DFT results

crystal & case & method & remark & Ru 3d5/2 core-electron binding energy (CEBE) from EF on a scale anchored to one measured line [eV] & Ru 3d5/2 core-level shift with respect to the substrate line [eV] \\
\hline
Ru(0001)-(2×2) with 0.25 ML of O in hcp sites & surface Ru atom (bonded to 9 Ru, and to F of the adsorbate; 1.2 Å below the adsorbate-free surface's top heavy atom; one of 2 alike) beside intact adsorbed MoF6, coverage 0.99 per nm² & PBEsol ΔSCF on r2SCAN+rVV10 geometries & its lab check passed, but had no case like this; partly dissociated, with a bond stretched by over 18% & 279.76 & -0.23 \\